DFT results

Q: What does r²SCAN give for a free-standing [10-10] nanowire (d = 0.92 nm) of Al3 Ir1 (P63/mmc, hexagonal) (modeled as a periodic Al24Ir8 cell of 32 atoms) (remark: this method missed its lab check on elements' work functions; partly reconstructed from the ideal cut)?
A: The work function is 4.31 eV.

Task: estimate the RPBE on rescaled r²SCAN geometries result for a free-standing 0.47 nm diameter [100] nanowire of Ni2Si (Pnma) (8 atoms per repeat, as Ni5Si3) (remark: this method missed its lab check on elements' work functions).
Answer: work function 4.50 eV

Q: What does PBEsol on rescaled r²SCAN geometries give for a free-standing (111) slab, 0.71 nm thick, of metallic silver (Fm-3m, cubic) (slab of 3 atomic layers, ordered F adlayer (6.9 atoms/nm²) on the top surface) (remark: this method missed its lab check on elements' work functions)?
A: The work function (mean of the top and bottom faces) is 5.65 eV.

Q: What does r²SCAN+rVV10 give for initially bare W(100), after adsorbing 10.0 F per nm² (0.80 nm² cell) (remark: r2SCAN+rVV10's magnetism here may be an artefact; this method missed its lab check on level shifts)?
A: The work function is 7.00 eV and the change in work function from the unmodified surface is 2.57 eV.

Task: estimate the RPBE on rescaled r²SCAN geometries result for a free-standing 0.77 nm diameter [110] nanowire of AuAl2 (Fm-3m) (11 atoms per repeat, as Al7Au4) (remark: this method missed its lab check on elements' work functions).
Answer: work function 4.15 eV

Q: What does PBEsol on rescaled r²SCAN geometries give for a free-standing [100] nanowire (d = 2.05 nm) of tantalum monophosphide (I41md, tetragonal) (modeled as a periodic Ta35P35 cell of 70 atoms) (remark: this method missed its lab check on elements' work functions; partly reconstructed from the ideal cut)?
A: The work function is 4.19 eV.

Q: What does r²SCAN give for a free-standing [100] nanowire (d = 0.79 nm) of rhodium monosilicide (Pnma, orthorhombic) (modeled as a periodic Rh10Si10 cell of 20 atoms) (remark: this method missed its lab check on elements' work functions; partly reconstructed from the ideal cut; counted from a Fermi level inside its gap)?
A: The work function is 4.64 eV.

Task: estimate the r²SCAN result for a free-standing [001] nanowire (d = 0.49 nm) of Al1 Cu3 (Pmmn, orthorhombic) (a shorter than b, 7 atoms per repeat, as Al2Cu5) (remark: this method missed its lab check on elements' work functions; partly reconstructed from the ideal cut; magnetic here, unlike the bulk, perhaps spuriously).
Answer: work function 4.21 eV